DFT results

- FePd$_2$Au (R$\bar{3}$m): PET-OMat-S (machine-learned potential) (remark: without LO-TO splitting) highest phonon wavenumber at q = 0 (without LO–TO splitting) 256 1/cm
- Cu3Au-type Ni$_3$In, applied [110]–[001] shear of +1.8%: r²SCAN average distance from each atom to its closest neighbor 2.599 Å, shortest center-to-vertex distance in the Ni coordination polyhedron 2.599 Å, maximum distance from Ni to its first-shell neighbors 2.632 Å
- FePt$_2$Pd (Pmmm): r²SCAN m$_L$ (most magnetic element) 0.076 μB, VRH Poisson's ratio 0.361, polycrystalline longitudinal sound velocity 4.451 km s⁻¹, aggregate shear-wave velocity V$_S$ 2.074 km s⁻¹, θ$_D$^el 284.7 K
- Ba5Cd (C2/m): r²SCAN θ$_D$^el 111.8 K